Calculated properties

| compound | space group | case | theory | result |
|---|---|---|---|---|
| Cu₂Al₂SeS₃ | C2, no. 5 | - | HISS | lowest ω_opt(Γ) (< 0 if imaginary) 78.26 cm^-1 |
| Na₂LiRhH₆ | P-3m1, no. 164 | biaxial ε_∥ = +1.6%, (0001) plane | r²SCAN | lowest ω_opt(Γ) (< 0 if imaginary) 90.84 cm^-1 |
| MgPdCuGe | F-43m, no. 216 | - | GAM | lowest ω_opt(Γ) (< 0 if imaginary) 134.1 cm^-1 |
| BaZn₂GeGa | I4mm, no. 107 | - | HSE06 | lowest ω_opt(Γ) (< 0 if imaginary) 69.98 cm^-1 |
| InGa₃SbAs₃ | Pm, no. 6 | - | PET-OMat-S (machine-learned potential) | lowest ω_opt(Γ) (< 0 if imaginary) 28.62 cm^-1 |
| GaAl₃As₃P | Pmm2, no. 25 | - | GGA-PBEsol | lowest ω_opt(Γ) (< 0 if imaginary) 72.51 cm^-1; κ_l,avg (300 K) 29.26 W m⁻¹ K⁻¹; average κ_L at 300 K (isotopically pure) 29.51 W m⁻¹ K⁻¹ |
| Nb2IrZn | P4/mmm | - | GGA-PBEsol | lowest ω_opt(Γ) (< 0 if imaginary) 120.7 cm^-1; phonon-limited basal-plane resistivity at 300 K 23.50 μΩ-cm; c-axis ρ_e-ph at 300 K 42.63 μΩ-cm; λ_ep 0.881; average distance an electron travels between collisions at 300 K 3.529 nm |
| RbIF | I4/mmm, no. 139 | - | GGA-PBEsol | lowest ω_opt(Γ) (< 0 if imaginary) 38.71 cm^-1 |
| BiSeBr | P6₃mc, no. 186 | - | PET-OMAD-S+D3(BJ) (machine-learned potential) | lowest ω_opt(Γ) (< 0 if imaginary) 24.70 cm^-1 |
| CdI2-type HfSe₂ | - | P = 2 GPa | rev-vdW-DF2 | lowest ω_opt(Γ) (< 0 if imaginary) 98.05 cm^-1 |
| GaSb-I | - | applied [110]–[001] shear of +6.75% | vdW-DF2 | lowest ω_opt(Γ) (< 0 if imaginary) 175.8 cm^-1 |
| GeSiC₂ | P-6m2, no. 187 | +1% strain along [11-20], no Poisson relaxation | rev-vdW-DF2 | lowest ω_opt(Γ) (< 0 if imaginary) 42.66 cm^-1 |
| MgZr₃N | Pmmm, no. 47 | - | LDA | lowest ω_opt(Γ) (< 0 if imaginary) 132.0 cm^-1 |
| AgBiOTe | P4/nmm | +0.75% shear strain between [001] and [110] | SevenNet-l3i5 (machine-learned potential) | lowest ω_opt(Γ) (< 0 if imaginary) 20.28 cm^-1 |
| CaAlGa₃ | I-4m2, no. 119 | - | GGA-PBEsol | lowest ω_opt(Γ) (< 0 if imaginary) 12.77 cm^-1 |
| TaTe₄ | P4/mcc, no. 124 | -0.8% uniaxial deformation along [001] | GGA-PBEsol | lowest ω_opt(Γ) (< 0 if imaginary) 52.67 cm^-1 |
| Mg₂PbSiSb₄ | I-4, no. 82 | biaxial ε_∥ = -1.6%, (001) plane | r²SCAN | lowest ω_opt(Γ) (< 0 if imaginary) 40.54 cm^-1 |
| AgCu₂Br₄ | I-4, no. 82 | - | HSE06 | lowest ω_opt(Γ) (< 0 if imaginary) 37.66 cm^-1 |
| hexagonal-diamond Ge | P6₃/mmc, no. 194 | +2.4% (11-20) biaxial strain, out-of-plane dimension fixed | GGA-PBEsol | lowest ω_opt(Γ) (< 0 if imaginary) 54.70 cm^-1 |
| Li₂BaCaP₂ | P-3m1, no. 164 | - | GGA-PBEsol | lowest ω_opt(Γ) (< 0 if imaginary) 81.03 cm^-1 |
| La2ZrTiGe2 | Immm | - | PET-OMat-S (machine-learned potential) | lowest ω_opt(Γ) (< 0 if imaginary) 69.86 cm^-1 |
| BaMgZrSe₄ | P4/nbm, no. 125 | +2.4% (001) biaxial strain, out-of-plane dimension fixed | HSE06 | lowest ω_opt(Γ) (< 0 if imaginary) 37.12 cm^-1 |
| SrIn₂P₂ | R-3m, no. 166 | - | GGA-PBEsol | lowest ω_opt(Γ) (< 0 if imaginary) 61.64 cm^-1; κ_l,avg (300 K) 7.564 W m⁻¹ K⁻¹; κ_lat ⊥ c at 300 K 8.056 W m⁻¹ K⁻¹; c-axis lattice thermal conductivity at 300 K 6.580 W m⁻¹ K⁻¹; average κ_L at 300 K (isotopically pure) 7.588 W m⁻¹ K⁻¹ |
| Cs₂BaH₄ | I4/mmm, no. 139 | - | GGA-PBEsol | lowest ω_opt(Γ) (< 0 if imaginary) -195.6 cm^-1; mean high-frequency relative permittivity 3.311; directionally averaged long-wavelength refractive index 1.820; extraordinary minus ordinary refractive index 0.035 |
| Ca₄SeTe₃ | Cmmm, no. 65 | +1.5% uniaxial deformation along [010] | r²SCAN | lowest ω_opt(Γ) (< 0 if imaginary) 63.44 cm^-1; mean high-frequency relative permittivity 5.694; directionally averaged long-wavelength refractive index 2.386 |
| RbKI₂O₆ | Pm, no. 6 | - | r²SCAN | lowest ω_opt(Γ) (< 0 if imaginary) -47.76 cm^-1; mean high-frequency relative permittivity 3.369; directionally averaged long-wavelength refractive index 1.836 |
| TlGaF₆ | R-3, no. 148 | - | r²SCAN | lowest ω_opt(Γ) (< 0 if imaginary) 120.7 cm^-1; mean high-frequency relative permittivity 2.554; directionally averaged long-wavelength refractive index 1.598; extraordinary minus ordinary refractive index 0.023 |
| BaHfN₂O₈ | C2/m, no. 12 | - | SevenNet-0+D3(BJ) (machine-learned potential) | lowest ω_opt(Γ) (< 0 if imaginary) -36.82 cm^-1 |
| kesterite Ag₂ZnSnTe₄ | - | - | r²SCAN | lowest ω_opt(Γ) (< 0 if imaginary) 29.19 cm^-1 |
| YBiO₃ | R-3, no. 148 | P = 2 GPa | GGA-PBEsol | lowest ω_opt(Γ) (< 0 if imaginary) 107.2 cm^-1; mean high-frequency relative permittivity 5.541; directionally averaged long-wavelength refractive index 2.354; extraordinary minus ordinary refractive index -0.073 |
| In₃SbSe₂ | I4/mmm, no. 139 | - | GGA-PBEsol | lowest ω_opt(Γ) (< 0 if imaginary) 28.81 cm^-1 |
| CaNiPb | P4/nmm, no. 129 | - | PET-OMat-S (machine-learned potential) | lowest ω_opt(Γ) (< 0 if imaginary) 15.56 cm^-1 |